Calculations on Sr4CaS5 (space group I4/mmm) with DFT-PBEsol yield a C13 of 19.28 GPa, a C33 of 125.4 GPa, a C44 of 27.21 GPa, a Hill-averaged Poisson ratio of 0.232, a longitudinal wave speed c_L in a polycrystal of 5.363 km/s and a transverse elastic wave velocity in the polycrystal of 3.168 km/s.
With rev-vdW-DF2, we obtain for Mg2Ga2Se5 (space group P-3m1) a C13 of 15.24 GPa, a C33 of 58.37 GPa, a C44 of 12.99 GPa and a Hill-averaged Poisson ratio of 0.278.
Calculations on ZrPt2Ag (space group I4/mmm) with DFT-PBEsol yield a C13 of 170.6 GPa, a C33 of 311.9 GPa, a C44 of 108.3 GPa, an unscreened plasma energy averaged over polarisation directions of 4.651 eV, a Drude plasma frequency for light polarized in the basal plane of 4.216 eV and a Drude ħω_p (c-axis component) of 5.417 eV.
Calculations on tetragonal TaNiAl2 (space group P4/mmm, tetragonal) with DFT-PBEsol yield a C13 of 132.4 GPa, a C33 of 223.8 GPa, a C44 of 124.6 GPa, an unscreened plasma energy averaged over polarisation directions of 4.701 eV, a Drude plasma frequency for light polarized in the basal plane of 4.976 eV and a Drude ħω_p (c-axis component) of 4.097 eV.
Calculations on rhombohedral Ga4AlP2As3 (space group R3m, rhombohedral) with DFT-PBEsol yield a C13 of 36.61 GPa, a C33 of 153.9 GPa, a C44 of 40.24 GPa, a Hill-averaged Poisson ratio of 0.249, an estimated Vickers hardness (empirical correlation) of 6.901 GPa and a longitudinal wave speed c_L in a polycrystal of 5.487 km/s.
Calculations on rhombohedral PbMoF6 (space group R-3, rhombohedral) with DFT-PBEsol yield a C13 of 5.40 GPa, a C33 of 19.58 GPa, a C44 of 12.03 GPa, a maximum site-projected spin moment of 1.233 Bohr magnetons, a Hill-averaged Poisson ratio of 0.023 and a longitudinal wave speed c_L in a polycrystal of 1.714 km/s.
With DFT-PBEsol, we obtain for tetragonal HfZrLiZn (space group P4mm, tetragonal) a C13 of 75.73 GPa, a C33 of 103.5 GPa, a C44 of 51.34 GPa, an unscreened plasma energy averaged over polarisation directions of 3.753 eV, a Drude plasma frequency for light polarized in the basal plane of 3.673 eV and a Drude ħω_p (c-axis component) of 3.909 eV.
With DFT-PBEsol, we obtain for trigonal ZrTi2Pt3Si3 (space group P3m1, trigonal) a C13 of 116.7 GPa, a C33 of 288.1 GPa, a C44 of 62.87 GPa, a Hill-averaged Poisson ratio of 0.321, a longitudinal wave speed c_L in a polycrystal of 5.424 km/s and a transverse elastic wave velocity in the polycrystal of 2.782 km/s.